Calculated properties

orthorhombic HfSnSi2O8 [Immm] was studied in GGA-PBEsol, where its polycrystalline shear wave velocity equals 4.441 km s⁻¹ and its Debye temperature from elastic constants equals 682.6 K. A 2D sheet of orthorhombic BN (boron nitride) [Fmm2] (2L) was studied in rev-vdW-DF2, where its electron effective mass m* equals 0.45 m_e. Within GGA-PBE, a neutral missing nitrogen atom (VN) (next to 6 W) in trigonal NbW2CN2 [P3m1] (24-atom simulation cell) is found to have a DOS near EF (about ±0.4 eV) of 0.347 states/eV per atom. Experiment gives the (110) surface of GaSb (F-43m) an ionisation energy of 4.76 eV (single crystal, (110) face, photoelectric threshold). The (1 1 0) surface of zinc-blende gallium antimonide [F-43m] (film thickness 4.3 Å) was studied in HSE06, where its ionization potential (IP) equals 5.22 eV. The (1 0 0) surface of monoclinic NiFe [C2/m] (film thickness 12.3 Å) was studied in CHGNet 0.3.0 (machine-learned potential), where its surface energy σ equals 1.10 J/m². rhombohedral Ga2AlInO6 [R3] was studied in GGA-PBEsol, where its K0 equals 203 GPa. Within r²SCAN, selenium-site bismuth (BiSe) (next to 4 Cd) in trigonal ZnCd2Se2Te [P3m1] (doped with 12.5% bismuth) is found to have a unit cell dimension a of 4.343 Å, a c-axis length of 10.81 Å, an average distance from the impurity site to the 4 nearest atoms of 2.839 Å and a ΔV/V (per-atom volumes) of 2.248 %. Within GGA-PBE, InAu3O2 [Pmma] is found to have a DOS near EF (about ±0.4 eV) of 0.182 states/eV per atom. Within GGA-PBEsol, hydrogen-site carbon (CH) in cubic lutetium dihydride (1 in every 16 substituted) is found to have a DOS near EF (about ±0.4 eV) of 0.155 states/eV per atom. Within HSE06@PBE, a 2D sheet of monoclinic Mo3SeS5 [Cm] (2L) is found to have a theoretical band gap of 1.68 eV. triclinic SiO2 (silica) [P1] was studied in GGA-PBEsol, where its unit cell dimension a equals 4.932 Å, its lattice constant b equals 7.104 Å and its c-axis length equals 7.109 Å. A (11-20) slab of Si3C (thickness ≈ 8 Å, Sn substituted for the outermost Si) was studied in revPBE, where its DOS near EF (about ±0.2 eV) equals 0.259 states/eV per atom. Within GGA-PBEsol, the (0 1 0) surface of orthorhombic PtNiSi2 [Pmc21] (film thickness 5.8 Å) (remark: doubtful) is found to have a DOS near EF (about ±0.2 eV) of 0.623 states/eV per atom. Within r2SCAN+D3(BJ), the (0 1 0) surface of orthorhombic Ge3Si [Imm2] (hydrogen-terminated film, 19.6 Å thick) is found to have an electron affinity of 3.70 eV. The neutral boron interstitial (B_i) in cubic ThNi2 [Fd-3m] (Th-rich case, periodic cell with 24 atoms) was studied in GGA-PBEsol, where its formation energy E_f equals 0.52 eV. Within GGA-PBE, nitrogen-site phosphorus (PN) (next to 3 Ti and 3 Zr) in trigonal HfZrTiN3 [P3m1] (1 in every 12 substituted) is found to have a DOS near EF (about ±0.4 eV) of 0.341 states/eV per atom. The neutral copper interstitial (Cu_i) in half-Heusler ScPdSb [F-43m] (24-atom cell, chemical potentials of the pure elements) was studied in LDA (remark: doubtful: it includes the strain energy of another functional's geometry), where its formation energy E_f equals 1.05 eV. orthorhombic CsPbBr3 [Pnma] was studied in r²SCAN, where its theoretical minimum vertical band gap equals 3.364 eV. Within GGA-PBEsol, the (11-20) surface of rhombohedral Li2TaNbO6 [R-3] (film thickness 5.2 Å) is found to have a mean NN distance of 1.868 Å, an extent of the slab's atomic coordinates along the surface normal of 5.498 Å and a min. internuclear distance of 1.778 Å. Within GGA-PBE, sulfur-site bromine (BrS) in hexagonal cadmium sulfide (doped with 12.5% bromine) is found to have a unit cell dimension a of 4.266 Å, a c-axis length of 6.994 Å, an average distance from the impurity site to the 4 nearest atoms of 2.890 Å and a ΔV/V (per-atom volumes) of 5.530 %. Within PBE0@PBE, zirconium-site bismuth (BiZr) in monoclinic ZrGe2SiO8 [C2/m] (1 in every 4 substituted) (remark: doubtful) is found to have a theoretical widest gap in the density of states around EF of 1.733 eV. Within SCAN, the (1 0 0) surface of orthorhombic K2PbPCl [Cmmm] (film thickness 13.1 Å) is found to have a theoretical band gap of 0.00 eV. rhombohedral LiMgOs2O6 [R32] was studied in GGA-PBE, where its K0 equals 189 GPa. monoclinic Sn2GeSi2CN8 [Pm] was studied in LDA, where its electron effective mass m* equals 0.45 m_e. Within LDA, cubic NiCoAl [F-43m] is found to have a DOS near EF (about ±0.2 eV) of 1.557 states/eV per atom, a Fermi-surface average of vF of 1.747 10⁵ m/s, a spin polarization near EF of -66.96 % and a maximum spin magnetic moment on a single atom of 0.860 μ_B. A neutral Nb-on-Ti antisite in TiNbCuAl5 [P4/mmm] (32-atom cell) was studied in r²SCAN, where its DOS near EF (about ±0.4 eV) equals 0.615 states/eV per atom. As measured, bulk V2O5 (Pmmn) has a band gap of 2.3 eV. Within r2SCAN+D3(BJ), a sheet of α-V2O5 [Pmmn] (1 layer) is found to have a theoretical band gap of 2.52 eV. A neutral missing selenium atom (VSe) (site 5 of 5) in orthorhombic CdHgBe3Se5 [Imm2] (50-atom cell, chemical potentials of the pure elements) was studied in MACE-MPA-0 (machine-learned potential), where its formation energy E_f equals 1.53 eV. Within GGA-PBEsol, a (010) slab of TiSi2 (titanium disilicide) (thickness ≈ 10 Å, Ge substituted for the outermost Si) is found to have a work function Φ of 4.64 eV. Within LDA, orthorhombic Hg5STe4 [Imm2] is found to have a volume of 31.9 A^3/atom. tetragonal GaPSe4 [I-4] was studied in HSE06@PBE, where its theoretical band gap equals 2.36 eV. Within GGA-PBEsol, the neutral hydrogen interstitial (H_i) in trigonal In2GaN3 [P3m1] (36-atom simulation cell) is found to have a greatest distance moved by any host atom of 0.547 Å.